Computed values

According to r²SCAN, Pd2Cu2Zn7 in No. 44 has a formation energy of -0.2 eV per atom.
At the r²SCAN level, CoPt3 in R-3m shows an interband ε2 (3 eV) of 14 and an interband ε2 (5 eV) of 5.2.
According to r²SCAN, Sc2HfC2 in No. 166 has a volume of 16 Å³ per atom.
At the r²SCAN level, HoGa2 in No. 191 (remark: metallic, and in good metals electrons carry most of the heat) shows an electronic thermal conductivity by Wiedemann Franz at 300 K of 24 W/(m K), a bulk over shear modulus of 1.34, a longitudinal sound speed of 4.52 km/s, a transverse sound speed of 2.76 km/s, a mean sound speed of 3.05 km/s, a Debye temperature of 333 K and a minimum lattice thermal conductivity of 0.75 W/(m K).
According to r²SCAN, NiPtZnAl in No. 99 has a permittivity at 633 nm (ε1) of -4.8 and a permittivity at 633 nm (ε2) of 11.
At the r²SCAN+rVV10 level, Cs3Bi3SnS8 in No. 166 shows a nearest neighbours (Sn–S) of 2.61 Å, a nearest neighbours (Bi–S) of 2.82 Å and a nearest neighbours (Cs–S) of 3.45 Å.
At the r²SCAN+U level, La3Al2TiO9 in No. 12 shows a hole mass (at 12° from [10−1]) of 6.0 m_e, a hole mass (at 23° from the normal to the ab plane) of 13 m_e and a hole mass (along b) of 21 m_e.
According to r²SCAN, the 119Sn Mössbauer spectrum of ZrV6Sn6 in P6/mmm has a mean isomer shift against CaSnO3 or SnO2 of 1.77 mm/s.